Off-center O on Al's site in Mo3Al (Pm-3n) was studied in r2SCAN + defect scattering theory (remark: not checked against measurements), where its residual resistivity in the dilute limit equals 30.9 μΩ cm per at.%.

Interstitial oxygen (Oᵢ) in iridium (No. 225) was studied in LAK + defect scattering theory, where its residual resistivity in the dilute limit equals 4.36 μΩ cm per at.%.

A tungsten antisite on the aluminum site (W_{Al}) in WAl₅ (No. 182) (Wyckoff position 2b (Al)) was studied in RPBE + defect scattering theory (remark: not checked against measurements; only the initial slope, as a whole at.% may add far less), where its residual resistivity in the dilute limit (averaged over directions) equals 55.4 μΩ cm per at.%.

Within RPBE + defect scattering theory, a copper substitutional on rhodium (Cu_{Rh}) in rhodium silicide (No. 62) (remark: not checked against measurements; only the initial slope, as a whole at.% may add far less) is found to have a residual resistivity in the dilute limit (averaged over directions) of 93.0 μΩ cm per at.%.